r2SCAN meta-GGA predicts that LiCmOSe [P4/nmm] has a per-atom curium 6d orbital population (occupied states) of 1.4, a centroid of the occupied Cm 6d PDOS (VBM set to zero) of -3.01 eV, a per-atom curium 5f orbital population (occupied states) of 7.1, a centroid of the occupied Cm 5f PDOS (VBM set to zero) of -1.38 eV, a number of electrons in occupied 2p states per O atom of 4.8 and an O 2p-band center vs. VBM (occupied states) of -2.93 eV.